At the r2SCAN meta-GGA level, Ga substituting for As (9-fold site) in HfMoAs [P31m] (1 in 9) shows a substitution energy of 1.34 eV.
According to SevenNet-l3i5 (machine-learned potential), the (110) face of cubic VWMoRu [F-43m] (d_slab = 8.7 Å) has a surface energy of 2.29 J/m2.
According to PET-OMat-S (machine-learned potential), the Pd_{Pt} defect in tetragonal SrPt₂Cd₄ [P4₂/mnm] (1 out of 8) has a substitution energy of 0.10 eV.
According to r2SCAN meta-GGA, a neutral Pt vacancy (next to 6 Pt, 1 Sc and 7 Y) in Y5ScPt6 [C2/m] (24-atom cell) has a density of states within about 0.4 eV of the Fermi level of 0.550 states/eV per atom.
According to DFT (PBEsol), the (10-10) face of rhombohedral RhCu₅ [R32] (d_slab = 6.4 Å) has a work function of 4.66 eV.
At the DFT-LDA level, the (100) face of tetragonal Nb₂Ir₂In [P4/mbm] (d_slab = 7.7 Å) shows a work function of 4.55 eV.
According to r2SCAN+SOC, the Bi_{Ge} defect (4-fold site) in orthorhombic Ba₂Cu₄SnGe₃ [C222] (1 out of 9) has a density of states within about 0.4 eV of the Fermi level of 0.484 states/eV per atom.
At the HSE06 hybrid DFT level, ilmenite-type CuVO₃ [R-3] shows a mean electron mass of 1.92 m_e.
According to DFT (PBEsol), the Hf_{Zr} defect (8-fold site) in hexagonal Zr₅Ge₃N [P6₃/mcm] (doped with 3.33% hafnium) has a density of states within about 0.4 eV of the Fermi level of 0.448 states/eV per atom.
At the r2SCAN meta-GGA level, the In_{Hf} defect (15-fold site) in hexagonal Hf₅Si₃ [P6₃/mcm] (1 out of 20) shows a density of states within about 0.4 eV of the Fermi level of 0.474 states/eV per atom.
At the DFT (PBEsol) level, the neutral V_{Ga} defect (site 3 of 4) in monoclinic InGa₄As₄Sb [Cm] (30 atoms per supercell, pure elements as reference) shows a defect formation energy of 2.94 eV.
According to r2SCAN meta-GGA, the (110) face of tetragonal Ta₈Co [I4/mmm] (d_slab = 20.3 Å) has a mean distance to the nearest neighbour of 2.743 Å, a distance between the film's outermost nuclei of 18.05 Å and a shortest distance between two atoms of 2.566 Å.
At the r2SCAN+SOC level, ZnSnPSb [Cc] shows a calculated band gap of 0.48 eV.
According to r2SCAN meta-GGA, CaMgGe [Pnma] has a calculated gap between filled and empty levels of 0.196 eV.
According to DFT (PBEsol), tetragonal CuTa₂Sb₃ [P-4m2] has a density of states within about 0.4 eV of the Fermi level of 0.520 states/eV per atom.
At the r2SCAN+SOC level, monoclinic La₂AlSi [P2₁/m] shows a density of states within about 0.2 eV of the Fermi level of 0.840 states/eV per atom.